Computed values

* Ti2Sc2O7 (C2/m, no. 12): MACE-MPA-0 (machine-learned potential) ΔE_f -3.46 eV atom⁻¹
* rocksalt SnSe: rev-vdW-DF2 ΔE_f -0.49 eV atom⁻¹; vs expt.: SnSe (Pnma): formation enthalpy -0.477 eV/atom (298 K)
* NbTa2CN2 (Amm2, no. 38): DFT-PBEsol ΔE_f -1.03 eV atom⁻¹
* phenacite-type Ge3N4: PBE+D3(BJ) ΔE_f -0.08 eV atom⁻¹; vs expt.: Ge3N4 (phase not stated): formation enthalpy -61.9 kJ/mol (298 K)
* Ta2CoO6 (C2/m, no. 12): DFT-PBEsol ΔE_f -2.30 eV atom⁻¹
* RuAlBiTiO6 (R3, no. 146): DFT-PBE ΔE_f -1.89 eV atom⁻¹
* ordered Sn0.5Ge0.5 (Pmma, no. 51): DFT-PBEsol ΔE_f 0.06 eV atom⁻¹
* ordered Al0.75Ga0.25H3 (R-3m, no. 166): DFT-PBEsol ΔE_f 0.04 eV atom⁻¹
* ordered Hg0.5Cd0.5Te (I-42d, no. 122): DFT-PBEsol ΔE_f -0.26 eV atom⁻¹
* Sb2Te3 (Pnma, no. 62), free-standing 2D crystal, layer number N = 1: PBE+D3(BJ) ΔE_f 0.05 eV atom⁻¹
* ilmenite SnCdO3: MACE-MPA-0+D3(BJ) (machine-learned potential) ΔE_f -1.67 eV atom⁻¹
* IrCo2Ni (P3m1): DFT-PBEsol (remark: doubtful) ΔE_f 0.08 eV atom⁻¹
* HfNiSi2 (Pmn21): PET-OMat-S (machine-learned potential) ΔE_f -0.54 eV atom⁻¹
* NbHfGe2O8 (P422, no. 89): rev-vdW-DF2 (remark: doubtful: it includes the strain energy of another functional's geometry) ΔE_f -2.43 eV atom⁻¹
* In2Al2AsSb3 (Cmm2, no. 35): PBE+D3(BJ) ΔE_f -0.09 eV atom⁻¹
* Pt2Si3 (P63/mmc, no. 194): DFT-r2SCAN ΔE_f -0.54 eV atom⁻¹